Q: What does DFT (r2SCAN) give for a (010)-oriented surface of GeSc2SeTe3 [No. 44] (14.5 Å thick layer)?
A: The surface energy σ is 0.31 J m⁻².

Q: What does MACE-MPA-0 (machine-learned potential) give for the (11-20) surface of LuYO3 [P3m1] (5.4 Å film)?
A: The surface energy σ is 1.46 J m⁻².